DFT results

formula, system, method, remark, minimum migration energy for one hop [eV], solution energy at the transition state of the lowest-barrier hop (bulk Mg reference) [eV]
amorphous WSi2 with one added Mg atom, "largest-void insertion with ionic relaxation, mean of the per-site values", PBEsol on r²SCAN geometries, the same calculation in r2SCAN missed its lab check; a learned potential made the glass; other atoms move most in some hops; single hops understate the barrier to diffusion, 1.19, 1.20